Simulation summary

[LAK on r2SCAN geometries] amorphous InGaZnO₄, Zn atom (bonded to 4 O at 1.90 to 2.05 Å), melt-quench model no. 3, without defects (remark: such values missed their lab check; a learned potential made the glass): ⁶⁷Zn NMR quadrupolar coupling parameter C_Q = 22.1 MHz